Hg3STe2 in Imm2; Stillinger-Weber (force field); lowest optical phonon at the zone centre (negative if imaginary) 46.95 cm⁻¹
BaSe2S in P-421m; PBEsol; lowest optical phonon at the zone centre (negative if imaginary) 62.96 cm⁻¹
ordered Hf0.4Zr0.6Se2 in C2/m; rVV10; lowest optical phonon at the zone centre (negative if imaginary) 43.74 cm⁻¹
ordered LaIn0.5Ga0.5 in P4/mmm; PET-OMat-S (machine-learned potential); lowest optical phonon at the zone centre (negative if imaginary) 70.30 cm⁻¹